DFT results

According to DFT-r2SCAN, a Ga atom (bonded to 4 O; 3.71 Å from the defect) at an O vacancy holding one H (charge -1; as H on metal; the missing O was bonded to 2 In and 1 Zn; nearest metals In at 1.8 Å, In at 1.8 Å, Zn at 2.0 Å, Ga at 3.0 Å and Ga at 3.4 Å) in amorphous InGaZnO4 generated with a cooling rate of 3 K/ps (remark: such values missed their lab check; a learned potential made the glass; metals trap two of the electrons, and in HSE06 such forms are almost never as stable as charge +1) has a gallium-71 quadrupolar coupling C_Q of 16.6 MHz and an EFG asymmetry parameter η of 0.85.

At the harmonic transition-state theory on r2SCAN+rVV10//rev-vdW-DF2 level, SiHI* -> SiI* + H* on δ-Ni2Si(100) with Ni termination, in the b < a < c setting (remark: the same calculation in rev-vdW-DF2 missed its lab check on barriers) shows a base-10 logarithm of the forward reaction rate constant in s⁻¹ at 200 °C of 10.1, a base-10 logarithm of the forward reaction rate constant in s⁻¹ at 300 °C of 10.6 and a base-10 logarithm of the forward reaction rate constant in s⁻¹ at 400 °C of 11.0.

At the r2SCAN on HSE06 geometries level, an O-site vacancy adjacent to a Zr-site vacancy in monoclinic zirconia [P21/c, monoclinic] (charge -3, spin 1/2, on the O site with 3 Zr at a mean 2.09 Å, about C1 symmetry, nucleus: Zr with 7 O at 2.06 to 2.28 Å, 3.39 Å from the atom with the most spin) shows an atomic spin population (Voronoi partitioning) of 0.013 electrons.

According to ωB97M-V//ωB97X-D3(BJ), gaseous VCl3(SMe)⁻ (anion of: trichloro(methanethiolato)vanadium) has a spin multiplicity of the ground state of 3.

According to PBE0-D3(BJ)//ωB97X-D3(BJ), gaseous ZrO (name: zirconium monoxide) (remark: not checked against measurements; a ground state's spin is unsure; not a one-electron transition, so may not be a spectrum's first strong band) has a vertical IP of 6.73 eV.

According to rev-vdW-DF2 on r2SCAN+rVV10 geometries, the reaction Si-O + H2S → Si-SH + H-O of one molecule with one Si-O bond in amorphous SiO2 (at one 1.64 Å bond picked for a low product, with the attacked Si bonded to 4 O, and the leaving O to 2 Si at an angle of 128° to the bond) (remark: not checked against measurements; a learned potential made the glass) has an insertion energy of the intact molecule from the gas phase to a site beside the bond in the empty glass of -0.30 eV.

At the scalar-relativistic MP2 level, the isolated neutral Ne–Y diatomic system (lowest electronic state found, head-on collision, vs. center-of-mass energy) (remark: not checked against measurements) shows a closest-approach distance at 1 eV of 2.127 angstrom, a closest-approach distance at 3 eV of 1.785 angstrom, a closest-approach distance at 10 eV of 1.484 angstrom, a closest-approach distance at 30 eV of 1.211 angstrom, a closest-approach distance at 300 eV of 0.683 angstrom and a closest-approach distance at 1000 eV of 0.4647 angstrom.

At the LAK on r2SCAN geometries level, a Zn atom (bonded to 5 O at 1.92 to 2.17 Å) in amorphous In-Ga-Zn oxide (In:Ga:Zn = 3:1:1) (defect-free, quenched sample 1) (remark: such values missed their lab check; a learned potential made the glass) shows a ⁶⁷Zn quadrupolar coupling constant C_Q of 28.1 MHz.